Calculated properties

Calculations on B20 RhGe (P213) with r²SCAN yield an absorptive part of the interband relative permittivity at 0.5 eV of 43, an absorptive part of the interband relative permittivity at 0.75 eV of 50, an absorptive part of the interband relative permittivity at 1 eV of 24, an absorptive part of the interband relative permittivity at 1.25 eV of 11, an absorptive part of the interband relative permittivity at 1.5 eV of 7.4 and an absorptive part of the interband relative permittivity at 2 eV of 15. With r2SCAN+U+rVV10, we obtain for vacancy-ordered double perovskite Cs2CrI6 (Fm-3m, no. 225) a density of states at the Fermi level with spin-orbit coupling of 0.90 per eV per atom. With r²SCAN, we obtain for Ca2LaGe4 (Immm, no. 71) (remark: metallic, and in good metals electrons carry most of the heat) a B/G ratio of 1.49, a speed of sound (longitudinal) of 4.68 km s⁻¹, a shear-wave speed c_s of 2.78 km s⁻¹, a v_m of 3.08 km s⁻¹, a Debye temperature (Θ_D) of 317 K and a minimum phonon thermal conductivity of 0.68 W m-1 K-1. With r²SCAN, we obtain for NiAsS (P21/c) a magnetic moment of 0.00 μB per atom. With r²SCAN, we obtain for U2Mo3Si4 (P2_1/c, no. 14) a volume of 16.9 Å³ per atom. With r2SCAN+rVV10, we obtain for Tl2CrNpSe4 (P2/m) a magnetic moment of 0.88 μB per atom. Calculations on Am8Sb3O8 (C2/m, no. 12) with r²SCAN yield an average Bader charge of Am of 1.76 e, an average Bader charge of Sb of -1.17 e and an average Bader charge of O of -1.32 e. With r2SCAN+SOC, we obtain for Na6Cl5F (C2/m) a valence-band spin-orbit splitting Δ_SO of 0.10 eV, a VB spin splitting of 0.00 meV, a coefficient α of the SOC-induced valence-band spin splitting of 0.00 eV Å, a spin splitting of the conduction band of 0.00 meV and a spin-splitting strength α in the conduction band of 0.00 eV Å.